First-principles data

Formula & System & Method & Remark & Vertical level above valence band of amorphous In3GaZn2O8 (charge -1 to -2) [eV] & Relaxation energy after the vertical transition (charge -1 to -2) [eV] & Vertical level above valence band of amorphous In3GaZn2O8 (charge -2 to -1) [eV] & Relaxation energy after the vertical transition (charge -2 to -1) [eV] & Mass-weighted displacement ΔQ between the charge states (-1/-2) [amu^½ Å] \\
\hline
interstitial-type O defect near the boundary of non-crystalline HfO$_{2}$ on non-crystalline In$_{3}$GaZn$_{2}$O$_{8}$ & in HfO$_{2}$ (amorphous), d = 0.8 Å from interface 2, bonded neighbours 3 Hf + 1 Zn and 3 Hf + 1 Zn in charge states 0 and -2, respectively & hybrid DFT (HSE06) & one site in one model; a metastable level; this method missed its lab check & 3.16 & 1.56 & 0.48 & 1.12 & 5.2 \\